First-principles data

amorphous InGaZnO₄, Zn atom (bonded to 4 O; 3.67 Å from the defect) at interstitial H (charge -1; as H on metal; nearest metals Ga at 1.7 Å, Zn at 1.7 Å, Ga at 3.0 Å, In at 3.3 Å and Ga at 3.4 Å) by HSE06 on r2SCAN geometries (remark: such values missed their lab check; a learned potential made the glass; the structure isn't a minimum in HSE06; usually not the lowest form at this charge) => ⁶⁷Zn quadrupolar coupling constant C_Q 31.5 MHz